In substituting for Sn (site 2 of 2) in HgZn2Sn3P6 in P-4m2 (1 in 6) was studied in DFT-PBEsol, where its calculated ε(lowest unoccupied) − ε(highest occupied) equals 0.000 eV.
trigonal Ga₃InAs₂Sb₂ in P3m1, No. 156 (under +1.6% of biaxial strain in the (0001) plane) was studied in hybrid DFT (HSE06), where its calculated ε(lowest unoccupied) − ε(highest occupied) equals 0.000 eV.
trigonal Al₂Ga₄SbAs₅ in P3m1, No. 156 was studied in DFT-PBE, where its calculated ε(lowest unoccupied) − ε(highest occupied) equals 0.000 eV.
The neutral Si vacancy (site 3 of 3) in triclinic Sn₂Ge₃Si₃ in P1, No. 1 (32-atom cell) was studied in DFT (r2SCAN), where its calculated ε(lowest unoccupied) − ε(highest occupied) equals 0.000 eV.
Within PBE+D3(BJ), trigonal In₃PAs₂ in P3m1, No. 156 is found to have a calculated ε(lowest unoccupied) − ε(highest occupied) of 0.000 eV.
As replacing O in tetragonal GeO₂ (1 in 16) was studied in HSE06@PBE, where its calculated ε(lowest unoccupied) − ε(highest occupied) equals 1.297 eV, its net spin magnetisation per cell equals 1 μ_B and its largest local magnetic moment (spin contribution) equals 0.270 μ_B.
rhombohedral MgCd₂Zn₂O₅ (magnesium cadmium zinc oxide) in R3m, No. 160 was studied in DFT (LDA), where its calculated ε(lowest unoccupied) − ε(highest occupied) equals 0.000 eV.
Within HSE06@PBE, the neutral Se vacancy (site 2 of 4) in trigonal InGa₃Se₄ (indium gallium selenide) in P3m1, No. 156 (32-atom cell) is found to have a calculated ε(lowest unoccupied) − ε(highest occupied) of 0.614 eV.